DFT results

ruthenium monosilicide (space group Pm-3m), antimony impurity atoms dissolved, element-rich limits at μ_i = μ_i(pure element) or where a vacancy formation energy reaches zero, other compounds neglected; PBEsol on r2SCAN geometries (remark: not checked against measurements); equilibrium E_a for interstitial diffusion from the ground-state site, Ru-rich: 9.36 eV; equilibrium E_a for interstitial diffusion from the ground-state site, Si-rich: 8.44 eV
hafnon (hafnium orthosilicate), substitutional B on the Si site paired with a Si-on-Hf antisite defect, lowest-energy structure taken separately for each charge; DD-r2SCAN (remark: not checked against measurements); (-1/-2) level relative to the valence band maximum: 6.72 eV; pressure coefficient of the (-1/-2) transition level relative to the valence band maximum: 73 meV/GPa; pressure coefficient of the energy separation from the (-1/-2) level up to the CBM: -48 meV/GPa
gaseous VHEt3, name: triethylhydridovanadium; B2GP-PLYP-D3(BJ)//ωB97X-D3(BJ) (remark: not checked against measurements; spin-contaminated); vertical detachment energy of the anion: 1.88 eV
amorphous InZnO_x (In/Zn = 2/1), In atom (bonded to 6 O at 2.15 to 2.23 Å), defect-free, melt-quenched sample 5; HSE06 on r2SCAN geometries (remark: such values missed their lab check, which had only other elements; a learned potential made the glass; the sign means little, as η is near 1); quadrupole coupling constant C_Q of ¹¹⁵In: -146 MHz
a single W adatom on Au(111) under 3% of biaxial tension; r2SCAN+rVV10 (remark: not checked against measurements; the adatom is metastable, as it's lower once it enters or rearranges the surface); lowest-barrier direction's hop activation energy: 0.231 eV; adatom–surface atom exchange barrier, E_ex: 0.071 eV
amorphous In-Ga-Zn-O (In:Ga:Zn = 2:3:1), O atom (bonded to 3 In at 2.05 to 2.11 Å), defect-free, melt-quenched sample 7; r2SCAN (remark: such values missed their lab check; a learned potential made the glass); ¹⁷O NMR quadrupolar coupling parameter C_Q: 4.15 MHz; asymmetry η_Q of the quadrupole coupling tensor: 0.22
Sn guest atoms at the symmetric (11-23)[1-100] tilt boundary of hcp Ru, dopant on Ru site, 1.21 dopant atoms/nm²; LAK + Landauer transport (remark: the same calculation in r2SCAN missed its lab check on pure metals' clean boundaries; may not be converged); ΔRA relative to the clean boundary: 0 fΩ m²; Sharvin-corrected specific resistance: 0.656 fΩ m²; mean reflection coefficient for electrons: 53.5 %; Landauer conductance divided by cross-sectional area: 0.8143 ×10¹⁵ S/m²
a single Ti adatom on Mo(211); r2SCAN+rVV10 (remark: this method missed its lab check on barriers; the program warned about an electronic state; the slab's magnetism may be an artefact); adatom–surface atom exchange barrier, E_ex: 1.423 eV